DFT results

Crystal, Symmetry, System, Method, Remark, Highest zone-center phonon frequency [cm-1]
chalcopyrite CuBSe2, I-42d, -, HISS+SOC, without LO-TO splitting, 634
AgAl2O3Cl, "Cm, no. 8", -, HSE06 hybrid DFT, without LO-TO splitting, 890
GaAl3N4, "P-43m, no. 215", P = 10 GPa, GGA-PBEsol, without LO-TO splitting, 742
Sb2S, "P4/nmm, no. 129", -, rVV10, without LO-TO splitting, 195
CoBi2O6, "P-31m, no. 162", -, r2SCAN meta-GGA, without LO-TO splitting, 511
TiCu2Sb, P4/mmm, -, PET-OMAD-S (machine-learned potential), without LO-TO splitting, 284
YPdAu4, "F-43m, no. 216", -, PET-MAD-S 1.6 (machine-learned potential), without LO-TO splitting, 236
InGa5As6, "P31m, no. 157", +3% [11-20] uniaxial strain, GFN1-xTB (tight binding), without LO-TO splitting, 237